Computed values

r2SCAN predicts that tetragonal CuCr2Se2SCl (P41) has a volume per atom of 19.3 Å^3/atom. HSE06 gives KAcMo2O8 (P-3m1) a volume per atom of 20.8 Å^3/atom. r²SCAN+rVV10 predicts that tetragonal SrP2O4F4 (P4/nbm) has a net spin moment of 0.00 μB per atom. r2SCAN predicts that monoclinic Y2OS2 (P21/c) has a theoretical density of 4.43 g/cm³, an energy above the convex hull of competing phases of 11 meV atom⁻¹ and an atomisation energy per atom of 6.35 eV per atom. r2SCAN gives BaAu6As2 (P4/mmm) a shear modulus of 12 GPa and a Young's modulus of 35 GPa. PBEsol predicts that orthorhombic CuNi2(CN)3 (Cmc21) has a net spin moment of 0.22 μB per atom. r2SCAN predicts that orthorhombic GdMg4Pt3 (Immm) has a formation enthalpy of -0.81 eV per atom. r²SCAN+rVV10 gives hexagonal KCoBr3 (P63/mmc) a net spin moment of 0.00 μB per atom.